orthorhombic Hf0.5Zr0.5O2(100) film on an amorphous SiO2 substrate, Hf atom (bonded to 7 O at 2.09 to 2.21 Å and 1 H at 2.46 Å; bonded to the added H; 4.0 Å into the orthorhombic Hf0.5Zr0.5O2 from the interface) at interstitial H (charge -1; 3.4 Å into the orthorhombic Hf0.5Zr0.5O2 from the interface) in a stack by r2SCAN ΔSCF on HSE06 geometries (remark: atoms' shifts narrowly missed their lab check; one small model of the interface; the alloy is an ordered stand-in; the frozen core made Hf's shifts 21% too large in test molecules) → Hf 4f BE shift vs. the same atom without the defect -0.22 eV
non-crystalline HfO2 layer over a non-crystalline Al2O3 underlayer, Hf atom (bonded to 7 O at 2.02 to 2.60 Å; 4.9 Å into the amorphous HfO2 from the interface) in a stack by HSE06 ΔSCF (remark: atoms' shifts narrowly missed their lab check; one small model of the interface; the frozen core made Hf's shifts 21% too large in test molecules) → Hf 4f core-level shift with respect to the mean binding energy in the a-HfO2 interior -0.21 eV
amorphous HfO2 on amorphous InGaZnO4, Hf atom (bonded to 6 O at 2.02 to 2.27 Å and 1 F at 2.19 Å; bonded to the added F; 2.2 Å into the amorphous HfO2 from the interface) at an O vacancy with added 2 F (charge +2; 0.9 Å into the amorphous HfO2 from the interface) in a stack by r2SCAN ΔSCF on HSE06 geometries (remark: atoms' shifts narrowly missed their lab check; one small model of the interface; includes a wider rearrangement of the stack; atoms move off their sites; the frozen core made Hf's shifts 21% too large in test molecules) → ΔE_B(Hf 4f) referenced to the average line position inside the a-HfO2 layer without the defect 0.26 eV
non-crystalline HfO2 layer over a non-crystalline SiO2 underlayer, Hf atom (bonded to 6 O at 1.94 to 2.19 Å; 0.2 Å into the amorphous HfO2 from the interface) in a stack by PBEsol ΔSCF on HSE06 geometries (remark: atoms' shifts narrowly missed their lab check; one small model of the interface; the frozen core made Hf's shifts 21% too large in test molecules) → Hf 4f core-level shift with respect to the mean binding energy in the a-HfO2 interior -0.09 eV, initial-state contribution to the Hf 4f core-level shift relative to the mean line inside the amorphous HfO2 -0.38 eV, final-state (relaxation) component of the Hf 4f chemical shift referenced to the mean peak position inside the amorphous HfO2 0.29 eV
a-HfO2 on monolayer MoS2, Hf atom (bonded to 8 O at 2.06 to 2.30 Å; 5.6 Å into the amorphous HfO2 from the interface) in a stack by r2SCAN ΔSCF on HSE06+D3(BJ) geometries (remark: atoms' shifts narrowly missed their lab check; one small model of the interface; the frozen core made Hf's shifts 21% too large in test molecules) → Hf 4f core-level shift with respect to the mean binding energy in the a-HfO2 interior 0.05 eV
a-HfO2 on monolayer WSe2, Hf atom (bonded to 7 O at 1.99 to 2.26 Å; 2.2 Å into the amorphous HfO2 from the interface) in a stack by PBEsol ΔSCF on HSE06+D3(BJ) geometries (remark: atoms' shifts narrowly missed their lab check; one small model of the interface; the frozen core made Hf's shifts 21% too large in test molecules) → Hf 4f core-level shift with respect to the mean binding energy in the a-HfO2 interior 0.06 eV, initial-state contribution to the Hf 4f core-level shift relative to the mean line inside the amorphous HfO2 0.10 eV, final-state (relaxation) component of the Hf 4f chemical shift referenced to the mean peak position inside the amorphous HfO2 -0.04 eV
monoclinic HfZrO4 (HZO) [No. 7], N_O–V_O pair, polar orthorhombic phase, Hf and Zr in alternate (001) planes, charge +3, on the O site with 2 Hf at 2.04 to 2.14 Å and 1 Zr at 2.17 Å and the O site with 2 Zr at 2.03 to 2.16 Å and 1 Hf at 2.13 Å, atom: Hf with 5 O at 2.05 to 2.10 Å and 1 N at 2.17 Å, 2.2 Å from the defect by r2SCAN ΔSCF (remark: such values missed their lab check, which had only other elements; the frozen core may make Hf's shifts 10 to 20% too large) → Hf 4f XPS chemical shift relative to the defect-free host 0.27 eV, initial-state Hf 4f binding-energy shift with respect to the pristine crystal 0.32 eV, final-state contribution to the Hf 4f core-level shift relative to the perfect crystal -0.05 eV
non-crystalline La2O3 layer over a non-crystalline HfO2 underlayer, Hf atom (bonded to 7 O at 1.94 to 2.76 Å; 0.8 Å into the amorphous HfO2 from the interface) in a stack by HSE06 ΔSCF (remark: atoms' shifts narrowly missed their lab check; one small model of the interface; the frozen core made Hf's shifts 21% too large in test molecules) → Hf 4f core-level shift with respect to the mean binding energy in the a-HfO2 interior -0.35 eV
(010)-oriented monoclinic HfO2 between (110)-oriented tungsten electrodes with an additional 5.6 oxygen atoms per square nanometre, Hf atom (bonded to 6 O at 1.98 to 2.38 Å; 3.5 Å from the defect's centre; 3.0 Å into the monoclinic HfO2(010) from the electrode's outer plane) at Cl on O's site (2.1 Å into the monoclinic HfO2(010) from the electrode's outer plane) in a stack by LAK ΔSCF on r2SCAN geometries (remark: atoms' shifts narrowly missed their lab check; one small model of the interface; includes a wider rearrangement of the stack; atoms move off their sites; a final state screened by an electron from the metal, up to 1 eV under the poorly screened one; the shift's zero is unsure by a few tenths of an eV; the frozen core made Hf's shifts 21% too large in test molecules) → Hf 4f core-level shift relative to the mean binding energy 3 to 5.5 Å from the metal in defect-free monoclinic HfO2(010) -0.12 eV
non-crystalline HfO2 layer over a non-crystalline In2O3 underlayer, Hf atom (bonded to 6 O at 2.04 to 2.33 Å; 1.9 Å from the defect's centre; 0.4 Å into the amorphous HfO2 from the interface) at an O vacancy with added 2 H (charge +4; 0.3 Å into the amorphous In2O3 from the interface) in a stack by HSE06 ΔSCF (remark: atoms' shifts narrowly missed their lab check; one small model of the interface; includes a wider rearrangement of the stack; atoms move off their sites; the passivant doesn't stay bonded at the defect; the frozen core made Hf's shifts 21% too large in test molecules) → Hf 4f BE shift vs. the same atom without the defect 0.53 eV
amorphous HfO2 between TiN(001) electrodes with 5.2 more O per nm², Hf atom (bonded to 5 O at 1.89 to 2.12 Å; 3.5 Å from the defect's centre; 3.4 Å into the amorphous HfO2 from the electrode's outer plane) at La on Hf's site (2.9 Å into the amorphous HfO2 from the electrode's outer plane) in a stack by LAK ΔSCF on r2SCAN geometries (remark: atoms' shifts narrowly missed their lab check; one small model of the interface; the stack has a lower, rebuilt form; includes a wider rearrangement of the stack; atoms move off their sites; the shift's zero is unsure by a few tenths of an eV; the frozen core made Hf's shifts 21% too large in test molecules) → ΔE_B(Hf 4f) relative to the mean E_B 3 to 5.5 Å from the metal in amorphous HfO2 without the defect -0.80 eV
orthorhombic Hf0.5Zr0.5O2(100) on amorphous Al2O3, Hf atom (bonded to 7 O at 2.03 to 2.28 Å; 6.4 Å into the orthorhombic Hf0.5Zr0.5O2 from the interface) in a stack by r2SCAN ΔSCF on HSE06 geometries (remark: atoms' shifts narrowly missed their lab check; one small model of the interface; the alloy is an ordered stand-in; the frozen core made Hf's shifts 21% too large in test molecules) → ΔE_B(Hf 4f) relative to the average in the orthorhombic Hf0.5Zr0.5O2 interior 0.03 eV